First-principles data

When perovskite BaZrO3 with 1 Y for Zr and 1 interstitial H in 8 formula units (lowest arrangement found, stress-free, space group P1, pseudocubic axes a ≤ b ≤ c) is calculated with DFT-LDA (remark: the same calculation in r2SCAN+rVV10 missed its lab check; the cell is polar, so this may be a frozen ferroelectric's response), the a-axis soft-mode frequency is 108 cm-1, the soft TO mode frequency for E ∥ b is 191 cm-1, the soft-mode frequency along the c axis is 135 cm-1, the proportion of the ionic dielectric response along a arising from the soft phonon is 0.14, the relative contribution of the soft mode to the lattice dielectric constant along b is 0.19 and the soft-mode fraction of the ionic dielectric tensor component ε_ion,cc is 0.16.
We ran r2SCAN+rVV10 on perovskite (BaTiO3)_8 containing 2 Ba-site La and 2 Ti-site Ga (unstressed Cm phase, single quasi-random configuration, pseudocubic frame with a ≤ b ≤ c) (remark: this method missed its lab check; the cell is polar, so this may be a frozen ferroelectric's response) and found that its a-axis soft-mode frequency is 75 cm-1, its soft TO mode frequency for E ∥ b is 147 cm-1, its soft-mode frequency along the c axis is 147 cm-1, its proportion of the ionic dielectric response along a arising from the soft phonon is 0.49, its relative contribution of the soft mode to the lattice dielectric constant along b is 0.14 and its soft-mode fraction of the ionic dielectric tensor component ε_ion,cc is 0.14.